cubic NiGe [Pm-3m] was studied in GGA-PBE, where its bulk modulus equals 136 GPa.
Within revPBE, monoclinic HfZrMo2N4 [C2] (remark: doubtful: it includes the strain energy of another functional's geometry) is found to have a formation energy from the elements of -0.80 eV/atom.
Within r2SCAN+rVV10, a sheet of ZrTi2S6 is found to have a computed Eg (direct) of 0.614 eV.
Within DFT-LDA, tetragonal SnGeO2 [P4/nmm] ((001) plane strained biaxially by +1.5%) is found to have an average volume per atom of 15.2 Å³ per atom.
Within DFT-LDA, hexagonal PtVSi [P63/mmc] ((0001) plane strained biaxially by +1.5%) is found to have a density of states within about 0.2 eV of the Fermi energy of 1.095 states/eV per atom, a spin polarization near EF of 2.46 % and a largest single-site spin moment (m_max) of 0.154 Bohr magnetons.
monoclinic I2O5 [P21/c] ((010) plane strained biaxially by +1.5%) was studied in vdW-DF-C09, where its computed Eg equals 2.51 eV.
rhombohedral Al2RuFeO6 [R3] was studied in MACE-MPA-0 (machine-learned potential), where its elastic stiffness constant C44 equals 63.98 GPa.
Within GGA-PBEsol, a sheet of PtTe2 (+1.5% uniaxial strain along a shortest lattice vector) is found to have a reciprocal of the direction-averaged inverse hole effective mass of 0.459 mₑ, an E_strain of 1.962 meV per atom and an in-plane uniaxial stress (+ tensile, − compressive) of 0.940 N/m.